At the r²SCAN level, CdTe [F-43m] (in shear on (111) along [-1-12], other stresses relaxed) (remark: past the first instability in r2SCAN) shows a length of the most stretched Cd–Te bond at 28% shear strain of 2.935 Å, a length of the most stretched Cd–Te bond at 31.5% shear strain of 2.971 Å, a length of the most stretched Cd–Te bond at 35% shear strain of 3.020 Å, a length of the most stretched Cd–Te bond at 38.5% shear strain of 3.084 Å, a length of the most stretched Cd–Te bond at 40.2% shear strain of 3.123 Å and a length of the most stretched Cd–Te bond at 42% shear strain of 3.186 Å.